Calculated properties

IrNi$_{2}$ in I4/mmm / optB86b-vdW / density of states N(E) averaged over approximately E$_{F}$ ± 0.4 eV: 1.682 states/eV per atom
CrIrAl$_{2}$ in Fm$\bar{3}$m / HSE06 / magnetization M: 0.82 μB per atom